Simulation summary

Q: What does r2SCAN+rVV10 give for BaPtBiAs (Cmcm)?
A: The E_f is -0.85 eV per atom.

Task: estimate the r2SCAN result for intermetallic Pa3Ru6Ga5 (Immm).
Answer: density 11.34 g/cm^3, atomization energy per atom 5.46 eV per atom and total density of states (TDOS) at E_F 0.529 per eV per atom